Calculated properties

formula & case & method & remark & result \\
\hline
amorphous La$_{0.56}$Al$_{0.27}$Hf$_{0.17}$O$_{1.09}$N$_{0.33}$ & - & r2SCAN+rVV10 & a learned potential made the glass & dens. 6.141 g cm⁻³; elastic modulus (E) 94.369 GPa; mean cation coordination number 5.652; average nearest-neighbor bond length 2.306 Å; formation energy per atom (E$_{form}$) -3.079 eV atom⁻¹ \\
amorphous Te$_{56}$Sb$_{44}$ & - & r2SCAN+rVV10 & a learned potential made the glass & c$_v$ (harmonic, 100 K) 0.170 J/g·K; c$_v$ (harmonic, 150 K) 0.185 J/g·K; c$_v$ (harmonic, 200 K) 0.191 J/g·K; c$_v$ (harmonic, 250 K) 0.194 J/g·K; c$_v$ (harmonic, 300 K) 0.196 J/g·K; c$_v$ (harmonic, 400 K) 0.197 J/g·K \\
amorphous BaO/Al$_2$O$_3$-doped HfO$_2$ (12.6 mol% BaO and 4.7 mol% Al$_2$O$_3$) & - & r2SCAN+rVV10 & a learned potential made the glass; this method failed its lab check; its conductivities tend to be low & AF thermal conductivity at 600 K 0.858 W/m-K \\
amorphous Al$_2$O$_3$-B$_2$O$_3$-SiO$_2$-CaO (18.6 mol% SiO$_2$, 16.9 mol% B$_2$O$_3$ and 11.9 mol% CaO, balance Al$_2$O$_3$) & - & r2SCAN+rVV10 & a learned potential made the glass; this method failed its lab check; its conductivities tend to be low & AF thermal conductivity at 100 K 0.482 W/m-K; AF thermal conductivity at 150 K 0.718 W/m-K; AF thermal conductivity at 200 K 0.892 W/m-K; AF thermal conductivity at 250 K 1.02 W/m-K; AF thermal conductivity at 400 K 1.23 W/m-K; AF thermal conductivity at 500 K 1.30 W/m-K \\
amorphous Si36Ge8Se56 & - & r2SCAN+rVV10 & a learned potential made the glass & c$_v$ (harmonic, 100 K) 0.228 J/g·K; c$_v$ (harmonic, 150 K) 0.288 J/g·K; c$_v$ (harmonic, 200 K) 0.327 J/g·K; c$_v$ (harmonic, 250 K) 0.352 J/g·K; c$_v$ (harmonic, 300 K) 0.368 J/g·K; c$_v$ (harmonic, 400 K) 0.387 J/g·K \\
amorphous Si93La7 oxide & - & r2SCAN+rVV10 & a learned potential made the glass; the cells have voids; this method failed its lab check; its conductivities tend to be low & AF thermal conductivity at 100 K 0.435 W/m-K; AF thermal conductivity at 150 K 0.600 W/m-K; AF thermal conductivity at 200 K 0.716 W/m-K; AF thermal conductivity at 250 K 0.800 W/m-K; AF thermal conductivity at 400 K 0.954 W/m-K; AF thermal conductivity at 500 K 1.01 W/m-K \\
amorphous HfO$_2$-La$_2$O$_3$-TiO$_2$ (21.3 mol% TiO$_2$ and 12.4 mol% La$_2$O$_3$, balance HfO$_2$) & - & r2SCAN+rVV10 & a learned potential made the glass; this method failed its lab check; its conductivities tend to be low & AF thermal conductivity at 100 K 0.389 W/m-K; AF thermal conductivity at 150 K 0.537 W/m-K; AF thermal conductivity at 200 K 0.650 W/m-K; AF thermal conductivity at 250 K 0.732 W/m-K; AF thermal conductivity at 400 K 0.864 W/m-K; AF thermal conductivity at 500 K 0.905 W/m-K \\
amorphous Zr$_{0.3333}$O$_{0.6667}$ & carbon atom occupying an oxygen site & hybrid DFT (HSE06) & this method failed its lab check; a learned potential made the glass; often metastable & site-to-site standard deviation of the ε(0/-1) transition level relative to the valence band maximum 0.27 eV; site-to-site standard deviation of the ε(+1/-1) transition level relative to the valence band maximum 0.19 eV \\